GaSb₄P₂As₃ (No. 160)
functional: GGA-PBEsol
E_f: 0.15 eV atom⁻¹